First-principles data

PBEsol+D3 gives the neutral Li interstitial in BaGa$_4$Se$_7$ in Pc, no. 7 (24-site supercell, all Δμ = 0 relative to the elemental phases) (remark: doubtful: it includes the strain energy of another functional's geometry) a formation enthalpy of -0.9 eV. PBE+D3 predicts that neutral antisite Mg on the Zn sublattice (site 1 of 3) in Mg$_2$CdZn$_3$S$_6$ in P3m1, no. 156 (36-site supercell, all Δμ = 0 relative to the elemental phases) (remark: doubtful: it includes the strain energy of another functional's geometry) has a formation enthalpy of -1.1 eV.